{"formula": "cyclo[C(CH2CH3)(SiH)CHCHCHCH] adsorbed on Ru/Si-terminated CsCl-type RuSi(110)", "xc": "RPBE//rev-vdW-DF2", "remark": "the same calculation in rev-vdW-DF2 missed its lab check", "formation energy relative to CH4(g), SiH4(g) and H2(g) [eV]": 8.07}
{"formula": "interstitial Cl in amorphous In-Ga-Zn oxide (In:Ga:Zn = 1:1:4)", "case": "at a site where it rests at charge -1 as a chloride ion, with Cl bonded to Zn at 2.42 Å, In at 2.60 Å, Zn at 2.71 Å, Fermi level at the conduction band minimum, against ½Cl2", "xc": "DD-PBE0", "remark": "a learned potential made the glass; not checked against measurements; one site in one model", "charged-state formation energy (q = -1) [eV]": -1.80}
{"formula": "SiH3SiH2SiH2 on Ni-terminated δ-Ni2Si(100), indexed with b < a < c", "xc": "r²SCAN+rVV10//rev-vdW-DF2", "remark": "the same calculation in rev-vdW-DF2 missed its lab check; an adsorbate has partly split", "formation energy relative to SiH4(g) and H2(g) [eV]": -4.16}
{"formula": "Ta(CH3O)N adsorbate on an ε-TaN(10-11) slab with N termination", "xc": "RPBE//rev-vdW-DF2", "remark": "the same calculation in rev-vdW-DF2 missed its lab check", "formation energy referenced to solid Ta and gas-phase CH4, H2O, NH3 and H2 [eV]": -0.78}
{"formula": "Pt(MeCp)(CH3) adsorbed on Si-terminated PtSi(011) (axes b < a < c)", "xc": "RPBE//rev-vdW-DF2", "remark": "the same calculation in rev-vdW-DF2 missed its lab check", "E_form (ref. Pt(s), CH4(g), H2(g)) [eV]": 7.77}
{"formula": "atomic O on C-precovered Ir(111) (3.9 C/nm²)", "case": "simulation cell of 1.03 nm² in the surface plane", "xc": "rev-vdW-DF2", "remark": "this method missed its lab check on clean surfaces; the search may have missed a lower arrangement of the layer", "formation energy relative to H2O(g) and H2(g) [eV]": 0.89, "ΔE_ads relative to the clean surface (positive = weaker adsorption) [eV]": 0.44}
{"formula": "WSi2", "sg": "I4/mmm", "case": "neutral Si vacancy, rich limits set by the pure elements or spontaneous vacancies, ignoring other compounds", "xc": "r²SCAN", "remark": "not checked against measurements; may not be converged with the cell's size", "formation energy under W-rich conditions [eV]": 1.56, "formation energy under Si-rich conditions [eV]": 2.03}
{"formula": "H* on Rh(111) at an acac* precoverage of 1.9 nm⁻²", "case": "1.57 nm² cell, acac: acetylacetonate", "xc": "rev-vdW-DF2", "remark": "this method missed its lab check on clean surfaces", "formation energy relative to H2(g) [eV]": -0.42}
{"formula": "CH3O adsorbed on NiAl(110) exposing both Al and Ni atoms", "xc": "rev-vdW-DF2", "remark": "this method missed its lab check", "formation energy relative to CH4(g), H2O(g) and H2(g) [eV]": 0.21}
{"formula": "SiF adsorbed on Si-terminated CoSi2(111)", "xc": "optB88-vdW//rev-vdW-DF2", "remark": "the same calculation in rev-vdW-DF2 missed its lab check", "formation energy relative to HF(g), SiH4(g) and H2(g) [eV]": -1.56}
{"formula": "Ti(NH2)Br3 adsorbed on N/Ti-terminated TiN(100)", "xc": "r²SCAN+rVV10//rev-vdW-DF2", "remark": "the same calculation in rev-vdW-DF2 missed its lab check", "ΔE_form (ref. Ti(s), HBr(g), NH3(g), H2(g)) [eV]": -8.83}
{"formula": "interstitial N2 molecule in amorphous In-Ga-Zn oxide (In:Ga:Zn = 3:2:1)", "case": "site beside a cavity, molecular N2 when q = 0, no metal–N bond at either end, n-type limit with EF at the CBM, vs. N2 gas", "xc": "HISS", "remark": "a learned potential made the glass; not checked against measurements; without dispersion; one site in one model", "charged-state formation energy (q = 0) [eV]": 0.51}
{"formula": "F_O in amorphous In-Ga-Zn-O (In:Ga:Zn = 1:4:1)", "case": "site average, EF at the conduction-band edge, referenced to ½F2 and ½O2", "xc": "r²SCAN", "remark": "a learned potential made the glass; not checked against measurements; some of its traps are shallow in r2SCAN, and may ionise in a larger cell", "charged-state formation energy (q = -1) [eV]": 0.68}
{"formula": "peroxy linkage formed by self-trapped holes (charge state +2) in an amorphous oxide of In and Zn in the atomic ratio 1:1", "case": "on atoms within a few Å of an O site at the top of the valence band, originally bonded to Zn at 1.95 Å, Zn at 1.97 Å, Zn at 2.16 Å, In at 2.17 Å, Fermi level at the conduction band minimum, against the perfect film", "xc": "HSE06 (relaxed in HSE06)", "remark": "a learned potential made the glass; not checked against measurements, and a related check on crystals missed; one site in one model", "charged-state formation energy (q = +2) [eV]": 1.86}
{"formula": "Ru(CH2)Cp(CO)2 adsorbed on Ru(0001)", "xc": "r²SCAN+rVV10//rev-vdW-DF2", "remark": "the same calculation in rev-vdW-DF2 missed its lab check; some starts fell apart, so it may be short-lived", "ΔE_form (ref. Ru(s), CH4(g), H2O(g), H2(g)) [eV]": 8.39}
{"formula": "Mo2N(001) slab (β phase, Mo/N termination) with Mo(HCl)(NH)Cl3 adsorbed", "xc": "RPBE//rev-vdW-DF2", "remark": "the same calculation in rev-vdW-DF2 missed its lab check", "ΔE_form (ref. Mo(s), HCl(g), NH3(g), H2(g)) [eV]": -3.63}